Calculated properties

| Crystal | Symmetry | Method | Result |
|---|---|---|---|
| monoclinic MnRb2Sc2Se6 | #12 | r2SCAN+rVV10 | hole mass (along b) 0.36 m_e; hole mass (along a) 0.42 m_e; hole mass (normal to the ab plane) 17 m_e |
| rhombohedral H8K5Rb3 | #166 | r2SCAN | hole mass (in the ab plane) 1.9 m_e; hole mass (along c) 1.8 m_e |
| orthorhombic As9Ba11In | #45 | r2SCAN+rVV10 | hole mass (along a) 0.32 m_e; hole mass (along b) 0.87 m_e; hole mass (along c) 1.0 m_e |
| orthorhombic H2O6STh | #62 | r2SCAN | hole mass (along b) 1.7 m_e; hole mass (along c) 7.5 m_e; hole mass (along a) 45 m_e |